DFT results

compound	system	functional	remark	fracture-surface segregation energy of a substitutional solute relative to bulk RhAl, solute on the RhAl side (negative if bound) [eV]
Cl substituting for Al at the coincidence interface of RhAl(110) with O-terminated α-quartz SiO2(0001)	one solute atom per 1.25 nm², matched at 10:6 surface cells, rotated by 0°, SiO2 strained by 0.9% and -1.1%	r2SCAN meta-GGA	not checked against measurements; an idealized interface, with no sites tried inside the SiO2; the partner has distorted; a lower structure may exist; a lower, rearranged form isn't counted; the conductor would break within itself first; the fracture surfaces are metastable; the bare oxygen-rich face may have a lower form	-6.82